| formula | case | method | remark | E_B(Ir 4f7/2) (E_F = 0, calibrated to one experimental line) [eV] | ΔBE(Ir 4f7/2) vs. the substrate peak [eV] | Ir 4f7/2 XPS shift due to initial-state effects, measured from the substrate's own peak [eV] | Ir 4f7/2 core-level shift from the substrate line (final-state part only) [eV] |
|---|---|---|---|---|---|---|---|
| clean Ir(111) surface | surface Ir atom (bonded to 9 Ir, and to 2 C of the adsorbate; 0.3 Å above the adsorbate-free surface's top heavy atom; one of 2 alike) beside the adsorbed product of the step C5H5* → C5H4* + H* (earlier: Cp is adsorbed alone), at a coverage of 0.98/nm² | r2SCAN ΔSCF on r2SCAN+rVV10 geometries | its lab check passed, but had no case like this; the product may have lower forms | 60.43 | -0.37 | -0.49 | 0.12 |